DFT results

Task: estimate the r2SCAN+rVV10 shifted to the HSE06 gap result for TlTbIn$_{2}$Cl$_{6}$ (space group R3).
Answer: long-wavelength index of refraction 2.02, high-frequency dielectric constant ε$_{∞}$ 4.07, n(589 nm) 2.10, long-wavelength Δn 0.026, 589 nm birefringence 0.049 and Abbe no. 16

Task: estimate the r2SCAN+rVV10 shifted to the HSE06 gap result for C16H16N4OS (space group P-1).
Answer: long-wavelength index of refraction 1.84, high-frequency dielectric constant ε$_{∞}$ 3.40, n(589 nm) 1.94, long-wavelength Δn 0.359, 589 nm birefringence 0.497 and Abbe no. 9.5

Q: What does r2SCAN shifted to the HSE06 gap give for LiNdTi$_{2}$O$_{6}$ (space group Pmc2$_{1}$)?
A: The long-wavelength index of refraction is 2.17, the high-frequency dielectric constant ε$_{∞}$ is 4.71, the n(589 nm) is 2.23, the long-wavelength Δn is 0.088, the 589 nm birefringence is 0.097 and the Abbe no. is 26.

Q: What does r2SCAN+rVV10 shifted to the HSE06 gap give for Ba$_{2}$BiMnS$_{5}$ (space group Cmc2$_{1}$)?
A: The long-wavelength index of refraction is 2.90, the high-frequency dielectric constant ε$_{∞}$ is 8.43, the n(589 nm) is 2.56, the long-wavelength Δn is 0.380, the 589 nm birefringence is 0.167 and the absorption threshold for vertical transitions at α = 1 μm⁻¹ is 0.80 eV.